[DFT (r2SCAN)] a-Co62B26Si12 (remark: a learned potential made the glass): harmonic heat capacity at 500 K = 0.541 J/g·K, harmonic heat capacity at 600 K = 0.553 J/g·K
[DFT (r2SCAN)] non-crystalline Ti69N31 (remark: a learned potential made the glass; some cells are partly ordered): volumetric mass density = 4.75 g/cm³